Q: What does HSE06 give for substitutional palladium on the aluminum site (Pd_Al) in aluminum nitride (in its lowest form at each charge) (remark: it may have changed its form; not checked against measurements)?
A: The defect level E(0/-1) − Ev, (001) biaxial strain of -2% is 2.714 eV.

Q: What does HSE06 give for the oxygen interstitial (O_i) in 4H-silicon carbide (#186) (in its lowest form at each charge) (remark: a charge isn't stable at this strain; not checked against measurements)?
A: The defect level E(+1/0) − Ev, (001) biaxial strain of -2% is -0.093 eV.

Q: What does HSE06 give for the fluorine-hydrogen pair (F_O–H_i) in ferroelectric orthorhombic hafnium oxide (in its lowest form at each charge) (remark: the pair may not be bound; it may have changed its form; not checked against measurements)?
A: The defect level E(+2/0) − Ev, (001) biaxial strain of -2% is 3.732 eV.

Q: What does HSE06 give for Mg on Al's site in alpha-Al2O3 (R-3c) (in its lowest form at each charge) (remark: the supercell may bias an open shell's anisotropy; it may have changed its form; not checked against measurements)?
A: The defect level E(+1/0) − Ev, (001) biaxial strain of -2% is 0.215 eV.

Task: estimate the HSE06 result for a missing oxygen atom (v_O) in rhombohedral lanthanum aluminate (in its lowest form at each charge) (remark: rough, as the host's stress is far from linear; the supercell may bias an open shell's anisotropy; it may have changed its form; not checked against measurements).
Answer: defect level E(+2/+1) − Ev, (001) biaxial strain of -2% 3.461 eV

Task: estimate the HSE06 result for the magnesium-hydrogen pair (Mg_Zr–H_i) in monoclinic zirconia (in its lowest form at each charge) (remark: the pair may not be bound; it may have changed its form; not checked against measurements).
Answer: defect level E(-1/-3) − Ev, (001) biaxial strain of -2% 4.742 eV